* amorphous SiO<sub>2</sub> with 4.1 OH/nm², reaction O-H* + Ru(EtCp)2 → O-Ru(EtCp)* + EtCpH (Ru(EtCp)2 = bis(ethylcyclopentadienyl)ruthenium) at a full inhibitor layer of 1,3-dimethylimidazol-2-ylidene (bound by IMe + H* → C5H9N2*; 0.7 per nm²), 1.45 nm² cell: r2SCAN+rVV10 (remark: one patch of a glass that a learned potential made; the slab has a lower form) atoms-in-molecules (AIM) charge of the reacting O atom at the transition state -1.46 e, atoms-in-molecules (AIM) charge of the reacting H atom at the transition state 0.44 e, atoms-in-molecules (AIM) charge of the reacting Ru atom at the transition state 0.81 e, atoms-in-molecules (AIM) charge of the reacting C atom at the transition state -0.19 e
* hydroxylated m-ZrO<sub>2</sub>(-111), bridging OH coverage 4.5 nm⁻², reaction O-H* + Hf(NMe2)4 → O-Hf(NMe2)3* + HNMe2 (Hf(NMe2)4 = tetrakis(dimethylamido)hafnium) at a full inhibitor layer of (dimethylamino)trimethylsilane (bound by SiMe3(NMe2) + H* → SiC3H9* + C2H7N; 3.0 per nm²), less one molecule per cell,, 1.33 nm² cell: r2SCAN+rVV10 atoms-in-molecules (AIM) charge of the reacting O atom at the transition state -1.30 e, atoms-in-molecules (AIM) charge of the reacting H atom at the transition state 0.54 e, atoms-in-molecules (AIM) charge of the reacting Hf atom at the transition state 2.50 e, atoms-in-molecules (AIM) charge of the reacting N atom at the transition state -1.25 e
* hydroxylated α-Al<sub>2</sub>O<sub>3</sub>(0001) with 15.3 bridging OH/nm², reaction O-H* + (O)2AlCl* → (O)3Al* + HCl (later ligand exchange; following O-H* + AlCl3 → O-AlCl2* + HCl and then O-H* + O-AlCl2* → (O)2AlCl* + HCl; the grafted Al is bonded to two O and one OH of the surface), 1.37 nm² cell: r2SCAN+rVV10 (remark: the saddle covers only part of the step) Bader partial charge of the reacting oxygen atom at the transition state -1.60 e, Bader partial charge of the reacting hydrogen atom at the transition state 0.60 e, Bader partial charge of the reacting aluminum atom at the transition state 2.56 e, Bader partial charge of the reacting chlorine atom at the transition state -0.76 e
* amorphous HfO<sub>2</sub> with 6.7 OH/nm², reaction [C5H7O2]* + Ru(tmm)(CO)3 → [C5H7O2]Ru(tmm)(CO)2* + CO (Ru(tmm)(CO)3 = tricarbonyl(trimethylenemethane)ruthenium) at a full inhibitor layer of acetylacetone (enol) (bound by Hacac + OH* → C5H7O2* + H2O; 3.3 per nm²), 1.19 nm² cell: r2SCAN+rVV10 (remark: one patch of a glass that a learned potential made) atoms-in-molecules (AIM) charge of the reacting O atom at the transition state -1.23 e, atoms-in-molecules (AIM) charge of the reacting Ru atom at the transition state 0.88 e, atoms-in-molecules (AIM) charge of the reacting C atom at the transition state 1.18 e
* W native oxide, modeled as a-WO<sub>3</sub> with 4.1 OH/nm², reaction RuCpEt(CO)2 → Ru(C5H5)Et(CO)* + CO (RuCpEt(CO)2 = dicarbonyl(cyclopentadienyl)(ethyl)ruthenium), 1.46 nm² cell: r2SCAN+rVV10 (remark: may be too low, as electrons probably enter the slab's coarsely sampled conduction band; one patch of a glass that a learned potential made) atoms-in-molecules (AIM) charge of the reacting O atom at the transition state -1.00 e, atoms-in-molecules (AIM) charge of the reacting Ru atom at the transition state 0.98 e, atoms-in-molecules (AIM) charge of the reacting C atom at the transition state 1.07 e
* pristine Ru(0001) surface, reaction OMe* + H* → MeOH (ligand's removal by adsorbed hydrogen; following MeOH → OMe* + H*), 1.01 nm² cell: r2SCAN+rVV10 Bader partial charge of the reacting oxygen atom at the transition state -1.03 e, Bader partial charge of the reacting hydrogen atom at the transition state 0.09 e